Relaxed structures from a DFT study of a Si vacancy near the interface of SiO2 on 4H-SiC(1-100)

They can include metastable forms and reference structures, such as a clean host or a free molecule. Learned potentials proposed many of the starting structures, and made any amorphous part.

A periodic cell (C80H4O69Si111, net moment 2 μB), relaxed in r2SCAN:
264
Lattice="12.3112 0 0 0 10.0772 0 -0.1149 0.7693 25.09" pbc="T T T"
C 4.596 7.285 0.123
C 1.498 7.195 0.227
H 3.06 10.065 0.184
Si 1.487 5.298 0.296
C 7.726 7.076 0.255
Si 10.714 5.135 0.363
Si 7.438 5.182 0.38
C 10.728 7.032 0.379
Si 0.007 2.667 1.146
Si 3.165 2.811 1.059
C 3.116 4.707 1.12
Si 3.059 7.791 1.123
Si 6.154 7.788 1.075
Si 9.119 2.707 1.223
C 9.101 4.543 1.165
C 12.304 4.55 1.176
Si 9.206 7.753 1.218
Si 12.282 7.768 1.175
C 6.178 9.637 1.199
C 3.059 9.656 1.204
C 9.194 9.654 1.19
C 12.243 9.654 1.19
C 6.15 2.347 1.326
Si 1.52 0.22 2.033
Si 4.62 0.196 2.04
C 1.608 2.116 1.988
C 4.757 2.114 1.958
Si 7.671 0.166 2.119
Si 10.73 0.196 2.096
C 7.502 2.073 2.053
C 10.729 2.093 2.061
Si 6.248 5.26 2.833
Si 0.005 5.212 2.943
Si 9.213 5.21 2.94
Si 3.111 5.267 2.898
C -0.004 7.114 2.938
C 3.083 7.155 2.905
C 6.168 7.151 2.871
C 9.227 7.11 2.967
C 4.666 4.614 3.735
Si 1.562 2.725 3.783
Si 4.645 2.726 3.771
Si 7.652 2.711 3.829
Si 10.765 2.712 3.823
C 1.567 4.613 3.809
C 7.697 4.596 3.841
C 10.768 4.598 3.821
Si 7.687 7.743 3.829
Si 10.771 7.74 3.84
Si 1.538 7.759 3.813
Si 4.626 7.763 3.79
C 4.617 9.649 3.817
C 1.525 9.651 3.812
C 7.692 9.624 3.872
C 10.758 9.629 3.854
Si -0.005 0.196 4.714
Si 3.072 0.199 4.693
Si 6.146 0.192 4.723
Si 9.229 0.188 4.739
C 0.008 2.094 4.685
C 3.094 2.097 4.663
C 6.139 2.086 4.712
C 9.218 2.085 4.699
Si 4.636 5.235 5.55
Si 1.544 5.236 5.593
Si 7.691 5.23 5.606
Si 10.767 5.232 5.598
C 1.536 7.131 5.597
C 4.621 7.129 5.57
C 7.69 7.12 5.602
C 10.77 7.123 5.612
Si 3.077 2.714 6.449
Si -0.004 2.715 6.467
Si 6.148 2.711 6.47
Si 9.23 2.712 6.484
C -0.006 4.604 6.486
C 3.091 4.604 6.468
C 6.145 4.598 6.467
C 9.237 4.6 6.492
Si 3.081 7.749 6.477
Si 6.154 7.75 6.479
Si 9.231 7.75 6.495
Si -0.006 7.75 6.499
C -0.007 9.639 6.492
C 3.068 9.64 6.475
C 6.151 9.637 6.49
C 9.236 9.639 6.509
C 1.527 2.088 7.343
C 4.609 2.084 7.329
C 7.689 2.086 7.357
C 10.777 2.095 7.383
Si 1.529 10.27 7.371
Si 4.608 10.266 7.359
Si 7.693 10.269 7.377
Si 10.775 10.273 7.395
Si 6.14 5.23 8.237
C 6.161 7.122 8.249
Si -0.024 5.231 8.275
Si 3.08 5.228 8.268
Si 9.232 5.233 8.269
C -0.017 7.125 8.285
C 3.08 7.123 8.265
C 9.23 7.126 8.272
Si 1.51 2.703 9.119
Si 4.61 2.709 9.082
Si 7.684 2.712 9.126
C 1.514 4.593 9.143
C 7.675 4.6 9.1
Si 4.637 7.736 9.145
C 4.612 9.62 9.126
C 7.698 9.638 9.149
Si 10.773 2.719 9.18
C 4.625 4.598 9.168
C 10.752 4.61 9.21
Si 1.532 7.748 9.153
Si 7.693 7.752 9.156
Si 10.75 7.754 9.186
C 1.52 9.635 9.155
C 10.776 9.643 9.177
C 3.07 2.051 9.915
C 6.127 2.075 9.961
C 9.218 2.085 10.022
Si 3.076 10.231 10.014
Si 6.145 10.268 9.998
Si 9.235 10.278 10.05
C 0.006 2.103 10.103
Si -0.005 10.275 10.086
Si 7.661 5.238 10.849
Si 1.499 5.239 10.918
C 1.532 7.13 10.933
C 4.675 7.116 10.933
C 7.694 7.136 10.941
Si 4.66 5.223 10.985
Si 10.735 5.261 11.02
C 10.726 7.154 10.997
Si 3.049 2.702 11.614
Si 6.081 2.679 11.716
Si 9.226 2.689 11.796
C 3.045 4.59 11.75
C 9.135 4.565 11.778
Si 3.122 7.699 11.782
Si -0.017 7.766 11.815
Si 6.185 7.803 11.834
C 3.086 9.57 11.801
C 6.151 9.678 11.766
C 9.234 9.696 11.841
Si 0 2.757 11.925
C 6.22 4.552 11.86
C -0.033 4.652 11.932
Si 9.188 7.819 11.881
C -0.007 9.629 11.886
C 1.623 2.05 12.648
C 4.528 2.092 12.595
C 7.619 2.118 12.632
C 10.75 2.09 12.718
Si 1.578 10.223 12.695
Si 4.605 10.278 12.658
Si 7.662 10.33 12.677
Si 10.772 10.293 12.796
O 8.709 4.947 13.152
O 3.284 6.925 13.238
O 12.248 7.106 13.319
Si 7.165 4.449 13.527
Si 2.99 5.333 13.46
O 6.389 7.493 13.463
O 8.98 7.564 13.515
Si 0.079 5.508 13.627
H 10.684 2.483 13.742
O 2.13 2.524 13.95
O 7.324 2.836 13.887
Si 3.773 2.773 14.13
H 4.64 9.821 14.063
O 1.561 5.243 14.206
O 1.722 9.723 14.23
O 7.618 9.72 14.193
O 4.007 4.401 14.334
Si 7.658 8.09 14.341
O 10.816 9.827 14.37
O 11.361 5.1 14.809
O 6.65 5.115 14.871
O 4.199 2.068 15.495
O 2.774 7.742 15.749
Si 1.746 9.003 15.674
O 7.634 7.811 15.935
Si 11.166 9.405 15.901
O 0.221 8.524 15.968
Si 11.292 4.678 16.372
Si 6.088 5.161 16.383
O 5.059 6.414 16.437
O 10.979 3.089 16.452
O 9.937 8.658 16.606
O 11.476 0.609 16.817
Si 3.975 7.528 16.832
O 2.265 10.097 16.767
Si 4.173 2.833 16.924
O 5.451 3.793 16.966
O 2.911 3.833 17.083
O 0.415 4.925 17.122
O 10.084 5.425 17.132
O 4.613 9.027 17.095
Si 8.482 8.353 17.248
O 7.387 5.274 17.29
Si 11.64 2.031 17.486
O 0.878 2.42 17.739
Si 3.577 10.145 17.733
Si 1.489 3.919 17.827
O 4.157 1.57 17.946
O 7.755 9.651 17.956
Si 8.754 5.534 18.055
O 3.255 7.095 18.223
O 8.643 7.15 18.363
O 10.952 2.136 18.939
O 8.799 4.394 19.23
O 3.19 9.582 19.206
O 1.757 4.35 19.357
Si 7.972 10.206 19.504
Si 3.314 7.999 19.57
O 9.543 9.796 19.641
O 7.825 1.787 19.818
O 4.773 7.735 20.203
Si 8.472 3.26 20.383
O 2.038 7.6 20.45
O 11.65 8.17 20.375
O 6.98 9.28 20.45
Si 11.199 2.16 20.543
Si 1.134 4.341 20.846
Si 10.607 9.366 20.775
O 0.128 3.086 20.99
O 11.452 0.647 21.084
O 9.835 2.798 21.133
O 0.33 5.743 21.056
Si 0.573 7.348 21.074
Si 6.07 8.071 21.106
O 6.839 6.663 21.388
O 7.686 4.154 21.537
O 2.366 4.128 21.904
O 9.596 8.908 21.946
Si 7.677 5.605 22.317
O 9.135 6.358 22.476
O 5.478 8.509 22.534
O 0.626 7.895 22.582
Si 9.304 7.855 23.109
O 2.923 9.057 23.107
Si 2.697 4.533 23.428
O 3.975 5.563 23.577
Si 1.401 8.818 23.637
Si 4.457 9.069 23.621
O 0.737 10.317 23.67
O 4.933 10.64 23.797
O 7.612 0.937 23.886
O 10.473 0.879 23.896
O 1.39 5.382 23.904
O 7.174 5.428 23.88
O 10.606 8.118 24.049
O 7.938 8.226 23.954
H 10.668 5.468 24.052
O 2.955 3.304 24.501
Si 11.968 1.052 24.562
Si 9.054 1.218 24.614
Si 6.174 1.16 24.651
O -0.088 2.669 24.756
O 9.066 2.84 24.816
O 6.038 2.763 25.06
Si 4.416 6.158 25.07

A periodic cell (C80H4O69Si111, charge -1, net moment 1 μB), relaxed in r2SCAN:
264
Lattice="12.3112 0 0 0 10.0772 0 -0.1149 0.7693 25.09" pbc="T T T"
Si 4.484 5.556 0.1
H 3.006 0.026 0.213
Si 7.54 5.117 0.158
C 7.735 7.043 0.2
C 1.475 7.196 0.208
C 4.601 7.387 0.152
Si 10.716 5.124 0.344
Si 1.456 5.278 0.289
C 10.73 7.013 0.366
Si 5.086 2.873 0.514
C 5.899 4.609 0.913
C 9.1 4.528 1.111
Si 3.03 7.812 1.136
Si 6.169 7.822 1.052
Si 0.017 2.654 1.154
Si 9.168 2.689 1.218
C 12.281 4.536 1.163
C 3.041 5.006 1.15
Si 9.199 7.733 1.189
Si 12.269 7.752 1.172
C 9.193 9.622 1.179
C 12.228 9.622 1.194
C 3.021 9.669 1.222
C 6.18 9.683 1.161
Si 4.594 0.233 2.035
Si 1.484 0.202 2.074
Si 7.671 0.171 2.107
Si 10.719 0.179 2.093
C 4.633 2.059 2.062
C 10.745 2.075 2.067
C 1.379 2.024 2.163
C 7.805 1.992 2.196
Si 6.05 5.176 2.799
C 6.134 7.098 2.831
Si 9.152 5.192 2.902
Si 12.272 5.192 2.94
Si 3.034 5.253 2.946
C 9.196 7.09 2.945
C 12.278 7.095 2.939
C 3.039 7.162 2.932
Si 1.516 2.704 3.838
Si 4.574 2.702 3.759
Si 10.736 2.689 3.836
C 1.501 4.595 3.841
C 4.566 4.594 3.797
C 7.604 4.582 3.772
C 10.71 4.58 3.809
Si 1.501 7.745 3.834
Si 7.647 7.711 3.806
Si 10.737 7.724 3.829
Si 4.598 7.752 3.778
C 1.488 9.619 3.849
C 4.592 9.633 3.815
Si 7.633 2.696 3.854
C 7.657 9.591 3.862
C 10.727 9.615 3.858
Si 3.043 0.181 4.7
Si 6.117 0.182 4.711
Si 9.191 0.172 4.736
Si 12.271 0.184 4.731
C 3.05 2.075 4.715
C 6.103 2.073 4.723
C 9.2 2.071 4.749
C 12.265 2.08 4.747
Si 1.495 5.219 5.614
Si 4.579 5.216 5.572
Si 7.634 5.212 5.567
Si 10.722 5.214 5.588
C 1.499 7.111 5.62
C 4.59 7.114 5.574
C 7.655 7.101 5.592
C 10.736 7.107 5.61
Si 3.039 2.695 6.474
Si 6.114 2.693 6.472
Si 9.202 2.696 6.507
Si 12.261 2.699 6.502
C 3.043 4.588 6.498
C 6.106 4.582 6.47
C 9.187 4.586 6.479
C 12.254 4.59 6.504
Si 3.05 7.735 6.481
Si 6.123 7.736 6.472
Si 9.195 7.732 6.488
Si 12.268 7.735 6.505
C 3.039 9.623 6.49
C 6.123 9.622 6.492
C 9.203 9.621 6.514
C 12.268 9.622 6.511
C 4.579 2.069 7.348
C 1.488 2.074 7.373
C 7.656 2.072 7.375
C 10.739 2.081 7.426
Si 1.497 10.256 7.379
Si 4.581 10.252 7.36
Si 7.662 10.255 7.378
Si 10.739 10.258 7.405
Si 6.112 5.217 8.233
Si 3.045 5.216 8.28
Si 9.195 5.221 8.259
Si 12.251 5.22 8.283
C 3.053 7.111 8.278
C 6.135 7.109 8.252
C 9.201 7.114 8.274
C 12.263 7.112 8.298
Si 1.479 2.691 9.136
Si 4.584 2.697 9.091
Si 7.655 2.7 9.134
C 7.645 4.588 9.106
Si 4.614 7.725 9.147
C 4.588 9.609 9.135
Si 10.741 2.706 9.202
C 1.48 4.582 9.157
C 4.599 4.587 9.176
C 10.716 4.599 9.218
Si 1.505 7.737 9.158
Si 7.666 7.741 9.157
Si 10.721 7.742 9.19
C 1.493 9.623 9.167
C 7.672 9.626 9.159
C 10.746 9.63 9.191
C 3.043 2.042 9.93
C 6.101 2.064 9.976
C 9.186 2.073 10.043
Si 3.052 10.221 10.015
Si 6.12 10.257 10.005
C -0.022 2.092 10.127
Si -0.032 10.264 10.093
Si 9.208 10.267 10.059
Si 7.64 5.229 10.85
Si 1.477 5.23 10.921
C 1.511 7.121 10.943
C 4.658 7.108 10.94
C 7.674 7.128 10.949
Si 4.641 5.215 10.984
Si 10.71 5.253 11.023
C 10.704 7.145 11.006
Si 3.028 2.694 11.623
Si 6.061 2.671 11.724
Si 9.201 2.682 11.808
C 3.027 4.583 11.754
C 9.115 4.557 11.784
Si 3.103 7.693 11.783
Si -0.037 7.758 11.82
Si 6.168 7.796 11.842
C 3.068 9.564 11.804
C 6.131 9.67 11.777
Si -0.021 2.749 11.939
C 6.2 4.545 11.868
C -0.052 4.644 11.936
Si 9.169 7.811 11.886
C -0.026 9.621 11.896
C 9.214 9.689 11.855
C 4.509 2.085 12.605
C 7.596 2.114 12.648
C 1.606 2.045 12.665
C 10.728 2.084 12.732
Si 1.562 10.217 12.696
Si 4.584 10.271 12.663
Si 7.641 10.325 12.687
Si 10.757 10.288 12.805
O 8.692 4.942 13.158
O 3.275 6.924 13.242
O 12.233 7.099 13.326
Si 7.148 4.447 13.528
Si 2.986 5.332 13.457
O 6.379 7.493 13.477
O 8.971 7.559 13.524
Si 0.079 5.499 13.619
H 10.66 2.474 13.758
O 7.3 2.836 13.902
O 2.119 2.513 13.97
Si 3.763 2.772 14.136
H 4.616 9.816 14.07
O 1.56 5.242 14.204
O 1.722 9.711 14.229
O 7.604 9.719 14.205
O 4.002 4.401 14.334
Si 7.653 8.089 14.349
O 10.83 9.834 14.384
O 11.388 5.071 14.811
O 6.65 5.131 14.872
O 4.207 2.085 15.504
Si 1.771 9.002 15.674
O 2.807 7.746 15.756
O 7.656 7.817 15.946
Si 11.198 9.42 15.911
O 0.247 8.527 15.984
Si 11.35 4.692 16.383
Si 6.128 5.171 16.395
O 11.022 3.109 16.5
O 5.095 6.422 16.475
O 9.967 8.676 16.613
O 2.295 10.111 16.749
O 11.522 0.626 16.825
Si 4.004 7.539 16.846
Si 4.212 2.855 16.929
O 5.509 3.791 16.97
O 2.981 3.89 17.102
O 0.468 4.943 17.146
O 10.147 5.493 17.085
O 4.637 9.042 17.103
O 7.447 5.273 17.276
Si 8.516 8.361 17.25
Si 11.729 2.044 17.494
O 0.976 2.433 17.686
Si 3.597 10.166 17.727
Si 1.556 3.942 17.845
O 4.182 1.589 17.947
Si 8.826 5.55 18.019
O 7.8 9.658 17.964
O 3.271 7.117 18.232
O 8.684 7.156 18.358
O 11.115 2.166 18.974
O 8.952 4.372 19.14
O 3.183 9.613 19.193
O 1.827 4.331 19.385
Si 8.054 10.223 19.503
Si 3.346 8.036 19.571
O 9.628 9.809 19.617
O 7.944 1.808 19.777
O 4.831 7.817 20.151
Si 8.61 3.268 20.316
O 11.71 8.172 20.36
O 2.094 7.619 20.472
O 7.038 9.345 20.465
Si 11.344 2.187 20.582
Si 10.69 9.392 20.763
Si 1.276 4.36 20.91
O 11.557 0.656 21.077
O 9.958 2.834 21.113
O 0.281 3.086 21.079
O 0.418 5.74 21.067
Si 0.625 7.35 21.081
Si 6.118 8.116 21.084
O 6.924 6.711 21.241
O 7.795 4.205 21.392
O 2.56 4.247 21.929
O 9.674 8.989 21.943
Si 7.803 5.666 22.137
O 9.245 6.439 22.312
O 5.498 8.445 22.527
O 0.64 7.889 22.586
Si 9.37 7.893 23.065
O 2.929 9.041 23.084
Si 2.952 4.695 23.457
O 4.009 5.95 23.597
Si 1.411 8.824 23.642
Si 4.464 9.046 23.601
O 7.303 5.45 23.666
O 0.756 10.326 23.664
O 4.96 10.601 23.719
O 7.654 0.887 23.857
O 10.496 0.871 23.895
O 7.988 8.213 23.893
O 1.496 5.239 23.963
H 10.663 5.474 24.023
O 10.648 8.116 24.038
O 3.676 3.645 24.48
Si 11.984 1.04 24.578
Si 6.191 1.155 24.567
Si 9.07 1.192 24.613
O 6.024 2.755 24.708
O -0.058 2.652 24.763
O 9.079 2.815 24.809

A periodic cell (C80H4O69Si111, charge -2, net moment 2 μB), relaxed in r2SCAN:
264
Lattice="12.3112 0 0 0 10.0772 0 -0.1149 0.7693 25.09" pbc="T T T"
C 4.604 7.274 0.142
H 3.058 0.026 0.172
Si 6.855 3.325 0.247
Si 4.519 5.357 0.16
C 1.515 7.246 0.226
C 7.775 7.382 0.214
Si 1.487 5.354 0.318
Si 10.75 5.19 0.389
C 10.759 7.085 0.371
Si 3.095 2.859 1.144
C 5.915 4.622 1.08
Si 3.075 7.841 1.125
Si 6.162 7.839 1.054
Si 0.04 2.723 1.165
Si 9.323 2.793 1.237
C 0.029 4.605 1.184
C 9.271 4.575 1.194
C 3.026 4.76 1.173
Si 9.263 7.845 1.202
Si 12.302 7.823 1.156
C 3.075 9.699 1.194
C 6.182 9.744 1.158
C 9.259 9.739 1.204
C 12.28 9.697 1.192
C 7.736 2.211 1.93
Si 1.541 0.274 2.035
Si 4.623 0.335 2.01
Si 7.693 0.327 2.033
C 1.56 2.16 2.031
Si 10.781 0.26 2.105
C 10.846 2.127 2.088
C 4.477 2.155 2.058
Si 6.122 5.255 2.81
C 6.154 7.181 2.847
Si -0.01 5.259 2.947
Si 3.066 5.317 2.937
Si 9.201 5.263 2.862
C -0.009 7.167 2.928
C 3.068 7.209 2.914
C 9.226 7.179 2.946
Si 4.595 2.783 3.748
Si 7.655 2.791 3.704
Si 1.546 2.769 3.811
Si 10.776 2.778 3.825
C 1.534 4.661 3.847
C 4.596 4.678 3.809
C 7.656 4.668 3.77
C 10.757 4.664 3.84
Si 1.53 7.815 3.807
Si 4.624 7.823 3.768
Si 7.676 7.812 3.773
Si 10.762 7.793 3.822
C 1.526 9.702 3.822
C 4.618 9.706 3.799
C 7.689 9.714 3.812
C 10.768 9.681 3.861
Si -0.005 0.25 4.716
Si 3.078 0.259 4.684
Si 6.146 0.265 4.673
Si 9.219 0.257 4.701
C -0.002 2.145 4.721
C 3.065 2.15 4.719
C 6.143 2.153 4.655
C 9.208 2.151 4.676
Si 7.668 5.285 5.54
Si 1.523 5.283 5.609
Si 4.599 5.287 5.564
Si 10.757 5.282 5.589
C 1.524 7.18 5.604
C 4.608 7.185 5.572
C 7.679 7.185 5.57
C 10.764 7.174 5.609
Si 6.145 2.762 6.417
Si 9.214 2.763 6.45
Si 6.147 7.805 6.45
Si -0.017 2.763 6.479
Si 3.057 2.762 6.465
C -0.024 4.652 6.51
C 3.066 4.654 6.503
C 6.135 4.651 6.453
C 9.212 4.653 6.47
Si -0.016 7.797 6.492
Si 3.072 7.8 6.47
Si 9.218 7.801 6.465
C -0.012 9.685 6.502
C 3.061 9.687 6.48
C 6.148 9.693 6.467
C 9.227 9.691 6.49
Si 4.607 0.237 7.337
Si 7.685 0.241 7.35
C 4.61 2.132 7.32
C 7.677 2.134 7.341
Si 1.523 0.238 7.37
Si 10.762 0.242 7.379
C 1.51 2.131 7.372
C 10.757 2.141 7.386
Si 6.134 5.271 8.213
Si 9.216 5.274 8.241
C 6.154 7.165 8.235
Si -0.036 5.271 8.278
Si 3.064 5.27 8.275
C -0.025 7.165 8.29
C 3.069 7.165 8.272
C 9.221 7.169 8.257
Si 1.498 2.74 9.128
Si 4.608 2.747 9.066
Si 7.674 2.75 9.104
C 7.665 4.638 9.093
Si 4.632 7.775 9.129
Si 7.685 7.791 9.133
C 4.608 9.66 9.12
C 7.692 9.678 9.138
Si 10.757 2.755 9.17
C 1.5 4.631 9.162
C 4.62 4.637 9.166
C 10.734 4.647 9.209
Si 1.523 7.785 9.153
Si 10.74 7.791 9.17
C 1.512 9.671 9.163
C 10.766 9.68 9.174
C 3.068 2.087 9.917
C 6.121 2.109 9.958
C 9.204 2.119 10.02
Si 3.073 10.266 10.004
Si 6.141 10.302 9.985
Si 9.225 10.313 10.038
C -0.01 2.134 10.111
Si -0.015 10.306 10.083
Si 7.656 5.268 10.834
Si 1.491 5.267 10.922
C 4.671 7.146 10.925
C 1.524 7.158 10.945
C 7.689 7.167 10.927
Si 4.655 5.252 10.972
Si 10.723 5.289 11.011
C 10.719 7.183 10.989
Si 3.044 2.728 11.612
Si 6.075 2.703 11.707
Si 9.215 2.713 11.789
C 3.043 4.616 11.754
C 9.126 4.592 11.778
Si 3.12 7.726 11.775
Si -0.029 7.785 11.818
Si 6.181 7.83 11.817
C 3.083 9.598 11.8
C 6.147 9.705 11.761
C 9.228 9.723 11.838
Si -0.014 2.778 11.921
C 6.215 4.577 11.855
C -0.044 4.673 11.935
Si 9.183 7.846 11.86
C -0.013 9.65 11.897
C 1.613 2.072 12.648
C 4.522 2.119 12.603
C 7.609 2.137 12.632
C 10.737 2.11 12.723
Si 1.577 10.243 12.698
Si 4.602 10.303 12.652
Si 7.656 10.347 12.675
Si 10.765 10.312 12.798
O 8.701 4.966 13.157
O 3.295 6.95 13.234
O 12.214 7.114 13.324
O 6.388 7.507 13.448
Si 7.155 4.467 13.511
Si 2.994 5.36 13.455
O 8.985 7.579 13.496
Si 0.074 5.515 13.625
H 10.669 2.507 13.745
O 7.316 2.857 13.888
O 2.111 2.553 13.951
Si 3.754 2.792 14.134
H 4.644 9.844 14.057
O 1.564 5.283 14.2
O 1.741 9.739 14.241
O 7.617 9.724 14.193
Si 7.662 8.091 14.323
O 3.988 4.418 14.352
O 10.816 9.833 14.377
O 11.398 5.056 14.828
O 6.618 5.124 14.852
O 4.146 2.064 15.5
O 2.8 7.715 15.732
Si 1.768 8.978 15.665
O 7.654 7.762 15.909
O 0.241 8.486 15.936
Si 11.181 9.363 15.89
Si 11.342 4.612 16.386
Si 6.098 5.115 16.376
O 11.035 3.022 16.477
O 5.067 6.362 16.483
O 9.962 8.588 16.59
O 11.503 0.542 16.838
Si 3.976 7.481 16.839
O 2.28 10.035 16.8
Si 4.184 2.79 16.945
O 5.48 3.731 16.946
O 10.124 5.351 17.13
O 4.631 8.971 17.108
O 2.96 3.818 17.188
O 0.454 4.865 17.155
O 7.425 5.194 17.243
Si 8.51 8.257 17.235
Si 11.699 1.959 17.51
O 0.942 2.354 17.727
Si 3.599 10.08 17.763
O 4.183 1.509 17.947
Si 1.515 3.864 17.892
Si 8.783 5.424 18.038
O 7.766 9.529 17.956
O 3.216 7.056 18.209
O 8.671 7.045 18.339
O 11.054 2.046 18.977
O 8.825 4.234 19.158
O 3.236 9.508 19.237
O 1.722 4.261 19.436
Si 7.978 10.042 19.52
Si 3.329 7.912 19.59
O 9.559 9.673 19.644
O 7.83 1.627 19.788
O 4.794 7.579 20.171
Si 8.477 3.106 20.331
O 11.669 8.066 20.365
O 7.002 9.078 20.445
O 2.053 7.513 20.469
Si 11.231 2.047 20.597
Si 10.596 9.224 20.803
Si 1.139 4.269 20.952
O 9.836 2.677 21.105
O 0.138 2.995 21.087
O 0.34 5.68 21.135
Si 0.589 7.287 21.122
Si 6.069 7.88 21.137
O 11.431 10.597 21.119
O 7.647 3.978 21.424
O 6.776 6.453 21.477
O 9.549 8.664 21.895
O 2.396 4.113 21.981
Si 7.619 5.333 22.381
O 9.054 6.149 22.526
O 5.437 8.383 22.509
O 0.62 7.938 22.584
Si 9.254 7.658 23.122
O 2.94 9.037 23.084
Si 2.734 4.553 23.517
Si 1.424 8.847 23.647
Si 4.473 9.003 23.623
O 4.066 5.501 23.722
O 0.786 10.359 23.667
O 5.016 10.55 23.715
O 7.714 0.891 23.893
O 10.541 0.894 23.879
O 7.146 4.884 23.852
O 1.447 5.476 23.901
O 7.842 7.927 23.945
O 10.516 8.13 24.031
H 10.787 5.567 24.064
Si 12.02 1.099 24.573
Si 6.211 1.183 24.56
Si 9.134 1.255 24.627
O 6.025 2.788 24.6
O 2.877 3.318 24.58
O -0.055 2.717 24.764
O 9.187 2.881 24.805
